Simulation summary

Formula & Symmetry & Case & Method & Remark & Result \\
\hline
Sr2MgZn & No. 123 & [100]–[001] shear strain: +2.25% & r2SCAN & - & density of states within about 0.2 eV of the Fermi level 0.753 states/eV per atom; mean Fermi velocity 4.511 10⁵ m/s; energy relative to the unstrained cell 1.221 meV/atom; shear stress 0.518 GPa \\
Ca2Sn3Al & No. 1 & - & optB88-vdW & - & calculated band gap 0.00 eV \\
SnPbBe2SeTe3 & No. 6 & - & SevenNet-l3i5 (machine-learned potential) & without LO-TO splitting & top optical phonon 458 cm⁻¹ \\
BaMg2AuZn & No. 107 & - & r2SCAN & - & resistivity at 300 K 25.0 μΩ cm \\
Ag3AuTeSe & No. 146 & - & PBEsol & - & lowest optical phonon at the zone centre (negative if imaginary) 49.55 cm⁻¹ \\
Mg5CdS2Se4 & P1 & - & r2SCAN & - & hole mass (harmonic mean over directions) 0.584 m_e \\
In5GaP4Sb2 & No. 21 & - & r2SCAN & without LO-TO splitting & top optical phonon 328 cm⁻¹ \\
Ga3InN4 & No. 160 & - & PBEsol & - & volume 12.4 Å³ per atom \\
SrAgSCl & No. 129 & uniaxially strained by -2.4% along [001] & HSE06 & - & calculated smallest direct gap 2.096 eV \\
Pt2CdGa & No. 123 & - & HISS+SOC & - & volume 15.7 Å³ per atom \\
IrGaS & Pmn21 & - & PBEsol & doubtful & static permittivity 28.2 \\
SrMoF6 & No. 149 & ε_biax = -0.8% in the (11-20) plane & HSE06 & - & lattice constant a 5.454 Å; lattice constant c 5.287 Å; density 3.591 g/cm³; mean distance to the nearest neighbour 2.013 Å; shortest distance from Sr to its first shell of neighbours 2.435 Å; longest distance from Sr to its first shell of neighbours 2.437 Å \\
BaPbBO3Br & No. 143 & ε_biax = -2.4% in the (0001) plane & PBEsol & - & volume 21.9 Å³ per atom \\
calcium ferrate(VI) & No. 82 & keeping the CaRuO4 lattice & HSE06 & - & lowest optical phonon at the zone centre (negative if imaginary) 105.1 cm⁻¹ \\
Ca2LaTaO6 & No. 148 & 20 GPa & HSE06 & - & volume 12.8 Å³ per atom \\
Li2LaAlO4 & No. 121 & - & PBEsol & without LO-TO splitting & top optical phonon 685 cm⁻¹ \\